AlCoNbRu in P4mm, +2% uniaxial strain along [001], other dimensions held; DFT (PBEsol) (remark: doubtful: differences from other cells or methods may come from unequal k-meshes, smearings or other settings); frequency of the lowest Γ-point optical mode (negative values denote imaginary frequencies): 155.5 cm^-1
rutile tin dioxide in P42/mnm, -1% biaxial strain in the (110) plane; rigid-ion Morse (force field); frequency of the lowest Γ-point optical mode (negative values denote imaginary frequencies): 163.4 cm^-1